{"formula": "beta-carborundum", "case": "B_C–B_Si pair, 3C polytype, charge +1, spin 1/2, about Cs symmetry, nucleus: Si with 3 C at 1.85 to 1.88 Å and 1 B at 1.99 Å, 1.99 Å from the atom with the most spin, mean of 2 alike", "xc": "PBEsol on HSE06 geometries", "remark": "probably depends on the cell's size; the isotropic part lacks core polarization", "²⁹Si Fermi contact term [MHz]": -2.07, "A_dip(²⁹Si) (A∥ = A_iso + 2A_dip) [MHz]": -8.20}